{"formula": "K2NaVSe4 (potassium sodium vanadium selenide)", "sg": "Fddd", "xc": "r²SCAN+rVV10", "calculated density [g/cc]": 3.20, "signed distance to the hull of all other phases (positive above) [meV per atom]": 37, "E_coh per atom [eV/atom]": 3.50}
{"formula": "Ag13In7Ga7IO28", "sg": "P3", "xc": "r²SCANh", "calculated density [g/cc]": 7.26}
{"formula": "Ir2BeSi", "sg": "P4/mmm", "xc": "r2SCAN", "calculated density [g/cc]": 14.76, "signed distance to the hull of all other phases (positive above) [meV per atom]": 130, "E_coh per atom [eV/atom]": 6.30, "density of states at the Fermi energy [per eV per atom]": 0.30}
{"formula": "NaCl-type SrS", "xc": "r²SCAN+rVV10", "calculated density [g/cc]": 3.65, "E_coh per atom [eV/atom]": 5.00, "measured": "density 3.7 g/cm³ (cubic, 288 K), cohesive energy 218.4 kcal/mol, or 4.735 eV per atom (experimental atomization energy per formula unit)"}
{"formula": "DyCo2Ga", "sg": "Pmma", "xc": "r2SCAN", "calculated density [g/cc]": 8.92, "signed distance to the hull of all other phases (positive above) [meV per atom]": 18, "density of states at the Fermi energy [per eV per atom]": 0.63}
{"formula": "ordered Mg2.5Zn0.5NiSbTe2", "sg": "R3m", "xc": "r²SCAN+rVV10", "calculated density [g/cc]": 5.60, "signed distance to the hull of all other phases (positive above) [meV per atom]": 44, "E_coh per atom [eV/atom]": 3.27, "density of states at the Fermi energy [per eV per atom]": 0.18}
{"formula": "In10Ga4Se21 (indium gallium selenide)", "sg": "P31c", "xc": "r²SCAN+rVV10", "calculated density [g/cc]": 5.37, "signed distance to the hull of all other phases (positive above) [meV per atom]": 20, "E_coh per atom [eV/atom]": 3.39}
{"formula": "GdBi3O6 (gadolinium bismuth oxide)", "sg": "P-4", "xc": "r2SCAN", "calculated density [g/cc]": 8.13, "signed distance to the hull of all other phases (positive above) [meV per atom]": 85, "E_coh per atom [eV/atom]": 4.63}
{"formula": "CsY4SnSe4", "sg": "R-3m", "xc": "r2SCAN", "calculated density [g/cc]": 5.34, "signed distance to the hull of all other phases (positive above) [meV per atom]": 33, "E_coh per atom [eV/atom]": 4.84, "density of states at the Fermi energy [per eV per atom]": 0.30}
{"formula": "TcB3O8", "sg": "Pna21", "xc": "r²SCAN+rVV10", "calculated density [g/cc]": 2.57, "E_coh per atom [eV/atom]": 6.10}
{"formula": "Cu2Pd8GaRh2Te20Cl3", "sg": "P-3m1", "xc": "r²SCAN+rVV10", "calculated density [g/cc]": 6.93, "E_coh per atom [eV/atom]": 3.54, "density of states at the Fermi energy [per eV per atom]": 0.377}
{"formula": "Zn29GeTe24S6", "sg": "C2", "xc": "HSEsol", "calculated density [g/cc]": 5.51, "signed distance to the hull of all other phases (positive above) [meV per atom]": 43}